DFT results

A Zn atom (bonded to 4 O at 1.89 to 2.09 Å) in amorphous oxide with a metal composition of In:Ga:Zn = 3:1:1 (undefected host, quenched structure no. 6) was studied in r2SCAN with semicore states (remark: such values missed their lab check; a learned potential made the glass), where its quadrupole coupling C_Q of ⁶⁷Zn equals -25.6 MHz.
A Zn atom (bonded to 4 O at 1.88 to 2.10 Å) (the higher in coupling of 2 such) in amorphous Ga-Zn-O with Ga:Zn = 1:2 (undefected host, quenched structure no. 7) was studied in LAK on r2SCAN geometries (remark: such values missed their lab check; a learned potential made the glass), where its quadrupole coupling C_Q of ⁶⁷Zn equals 32.0 MHz.